Cu2MgF6 (Pnnm) | r2SCAN+U | magnitude of the Mg quadrupole coupling constant 5.85 MHz | frequency of the uppermost Mg NQR line 1.75 MHz
Ba2Ni2Cu (R-3m) | r2SCAN+rVV10 | magnitude of the Ni quadrupole coupling constant 26.5 MHz | frequency of the uppermost Ni NQR line 13.3 MHz | principal EFG component V_zz at the Cu site 6.18 ×10²¹ V/m² | Cu quadrupolar asymmetry parameter η_Q 0.00 | magnitude of the Cu quadrupole coupling constant 32.9 MHz | frequency of the uppermost Cu NQR line 16.4 MHz
NiGa2VO6 (C2/c) | r2SCAN+U | magnitude of the Ga quadrupole coupling constant 11.6 MHz | frequency of the uppermost Ga NQR line 6.18 MHz | principal EFG component V_zz at the V site 1.73 ×10²¹ V/m² | V quadrupolar asymmetry parameter η_Q 0.90 | magnitude of the V quadrupole coupling constant 2.17 MHz | frequency of the uppermost V NQR line 0.425 MHz
SrPt2InSi (P4/nmm) | r2SCAN meta-GGA | magnitude of the In quadrupole coupling constant 94.2 MHz | frequency of the uppermost In NQR line 15.7 MHz | principal EFG component V_zz at the Si site -2.00 ×10²¹ V/m² | Si quadrupolar asymmetry parameter η_Q 0.00